First-principles data

formula  symmetry  functional  remark  Hf2PtSe3STe2–Zr2PtSe3STe2 mixing energy (Cm endmembers as reference) [meV/atom]
HfZrPtSe3STe2  Cm  PET-OMat-S+D3(BJ) (machine-learned potential)  doubtful: the cell and its end members may not have kept one structure  -2.593